Simulation summary

Calculations on Br vacancy in Cs2Rb3Br5 (C2/m) (site 2d at 0 0.5 0.5) with HSE06 yield a (1+/0) defect level above the top of the valence band of 4.88 eV and a (1+/0) defect level below the bottom of the conduction band of 0.32 eV.